Calculated properties

MgAg6 (R-3m); DFT (r2SCAN); mean Bader effective charge Q<sub>B</sub> of Mg 1.57 e; mean Bader effective charge Q<sub>B</sub> of Ag -0.26 e
Ca8ZnAl2 (C2/m); DFT (r2SCAN); elastic stiffness constant C<sub>11</sub> 42.5 GPa; elastic stiffness constant C<sub>12</sub> 17.1 GPa; elastic stiffness constant C<sub>13</sub> 11.5 GPa; elastic stiffness constant C<sub>22</sub> 52.8 GPa; elastic stiffness constant C<sub>23</sub> 22.6 GPa; elastic stiffness constant C<sub>33</sub> 41.5 GPa
Y4Ni4Ga (C2/m); DFT (r2SCAN); atomic volume 19.2 Å³ per atom
orthorhombic F2 O3 W1 Zn1 (Cmcm, no. 63); DFT (r2SCAN); mean Bader effective charge Q<sub>B</sub> of Zn 1.52 e; mean Bader effective charge Q<sub>B</sub> of W 3.20 e; mean Bader effective charge Q<sub>B</sub> of O -1.06 e; mean Bader effective charge Q<sub>B</sub> of F -0.77 e
orthorhombic Ag2 Sc1 Sn1 (Pmmn, no. 59); DFT (r2SCAN); hyperbolic bandwidth 0.00 eV; average interband dielectric loss factor ε″ over the 800–2500 nm band 34
TlBeScS3 (Cmcm); DFT (r2SCAN); calculated lowest direct bandgap 2.16 eV; calculated band gap with SOC 2.03 eV
triclinic Ge1 Mn1 O5 Pr1 (P-1, no. 2); r2SCAN+U; avg. Bader vol. (Pr) 16.7 Å3; avg. Bader vol. (Mn) 8.1 Å3; avg. Bader vol. (Ge) 7.8 Å3; avg. Bader vol. (O) 13.6 Å3
cubic Hf1 Ru1 Zn4 (F-43m, no. 216); r2SCAN shifted to the HSE06 gap; zero-frequency electronic refractive index 5.11; high-frequency dielectric constant ε<sub>∞</sub> 26.1; 589 nm refractive index 6.39; photon energy at which the direct absorption coefficient reaches 1 μm⁻¹ 0.65 eV; calculated absorption onset relative to the band gap 0.02 eV; photon energy at which the direct absorption coefficient reaches 10 μm⁻¹ 1.19 eV